Computed values

With DFT-r2SCAN, we obtain for TiHfN2 (P4/mmm, tetragonal) (remark: doubtful: it includes the strain energy of another functional's geometry) an E_form of -1.94 eV/atom.

With PBE+D3(BJ), we obtain for Ga3AlIn4S4Se4 (Pm, monoclinic) an E_form of -0.60 eV/atom.

Calculations on BaSrTiO4 (I4mm) with SevenNet-l3i5 (machine-learned potential) yield an E_form of -3.00 eV/atom. Measurements on BaSrTiO4 (phase not stated) find a formation enthalpy of -2276.1 kJ/mol.

Calculations on otavite (CdCO3) (R-3c) with DFT (LDA) (remark: doubtful: it includes the strain energy of another functional's geometry) yield an E_form of -1.63 eV/atom. In the lab, it shows a formation enthalpy of -750.6 kJ/mol, or -1.556 eV/atom (otavite, 298 K).

Calculations on WTaN2 (P3m1, trigonal) with DFT-PBEsol yield an E_form of -0.51 eV/atom.

Calculations on Sb4S3Se3 (Pm, monoclinic) with rev-vdW-DF2 yield an E_form of -0.32 eV/atom.

With DFT-r2SCAN, we obtain for InScYN3 (Amm2, orthorhombic) an E_form of -1.28 eV/atom.

With TPSS, we obtain for Ru9NbTa2 (Cmmm, orthorhombic) (remark: doubtful: it includes the strain energy of another functional's geometry) an E_form of -0.16 eV/atom.